Simulation summary

HSE06+D3(BJ) run on GaBNAs [P-6m2], at 1 GPa finished: computed bandgap energy = 0.27 eV